Formula, Space group, System, experiment, Functional, Remark, Result
Ca3Mg2Al7, "C2/m, #12", -, -, PBEsol, without LO-TO splitting, highest phonon wavenumber at q = 0 (without LO–TO splitting) 352 cm^-1
Ti6CuZn, "P4/mmm, #123", "neutral missing copper atom, 32-atom cell", -, r2SCAN, "doubtful: the average over energy may be far from the value at the Fermi level itself, and can even change the other way", density of electronic states g(E) within roughly 0.4 eV on either side of the Fermi level 1.324 states/eV per atom
Cu2ZnSiTe4, "P1, #1", -, "Cu2ZnSiTe4 (stannite, I-42m): band gap 1.47 eV (300 K, direct)", sX-LDA, -, computed electronic band gap 0.81 eV
Cs2MnBr6, Fm-3m, "(111) surface, 12.2 Å film", -, HSE06, -, EA 5.40 eV
Ta2Ni2GeSi, "Pmc21, #26", "arsenic at the silicon position, 1 in 4", -, HSE06, doubtful: it includes the strain energy of another functional's geometry, substitutional energy 0.41 eV
SrPtTe, Cmcm, -, -, PET-MAD-S 1.6+D3(BJ) (machine-learned potential), -, polycrystalline shear modulus in the Voigt-Reuss-Hill approximation 29.90 GPa; E_VRH 78.24 GPa; Poisson's ratio (Voigt–Reuss–Hill average) 0.308; longitudinal acoustic velocity (polycrystalline average) 3.522 km s⁻¹; polycrystalline transverse sound velocity 1.854 km s⁻¹; elastic-constant Debye temperature T_D 208.0 K
Sc3SiN, -, "(100) film, about 9 Å thick (on the ordered crystal's own axes), with Ga for the outermost Sc", -, PBEsol, -, E_vac − E_F 4.03 eV
CuV2O6, P-1, -, -, r2SCAN, -, magnetic moment per atom 0.11 μB per atom